First-principles data

[PET-MAD-S 1.6+D3(BJ) (machine-learned potential)] scheelite LuLiF4: volume = 11.3 Å³/atom
[GGA-PBEsol] MoHfGe (Pnma): volume = 16.7 Å³/atom
[PET-OMat-S (machine-learned potential)] ordered MoAs0.25P1.75 (P1): bulk modulus = 165 GPa
[optB86b-vdW] SnAuNiSb (P3m1), (11-20) slab, d_slab = 10.3 Å: density of states within about 0.2 eV of the Fermi level = 0.536 states/eV per atom